At the r2SCAN level, Ca7Gd2O10 (R-3m) shows a calculated band gap of 4.06 eV.